With Boltzmann equation in PET-MAD, on a structure that the potential relaxed and DFT didn't, we obtain for monoclinic CsKNaPO$_4$ (P2$_1$/m, #11) (temperature: 300) a mean lattice thermal conductivity at 300 K by the Boltzmann equation in a learned potential of 1.05 W/(m K), a lattice thermal conductivity in its best direction at 300 K by the Boltzmann equation in a learned potential of 1.33 W/(m K), a lattice thermal conductivity in its worst direction at 300 K by the Boltzmann equation in a learned potential of 0.83 W/(m K), a ratio of the best direction's lattice thermal conductivity to the worst's at 300 K by the Boltzmann equation in a learned potential of 1.59, a mean lattice thermal conductivity with one isotope of each element at 300 K by the Boltzmann equation in a learned potential of 1.05 W/(m K) and a mean width of the phonons, as a share of their frequency, at 300 K by the Boltzmann equation in a learned potential of 5.9 %.

Calculations on SrTl2Sn3 (Cmmm) with r2SCAN meta-GGA yield a formation energy of -0.17 eV/atom.

Calculations on orthorhombic ordered CrSeBr$_{0.5}$Cl$_{0.5}$ (Pmm2, #25) with r²SCAN+rVV10 yield a mean electron effective mass of 0.61 m_e.

With PBEsol with the coupling to phonons, we obtain for cubic YRhH$_3$ (Pm-3m, #221) a Sommerfeld coefficient γ of 5.70 mJ/(mol K²).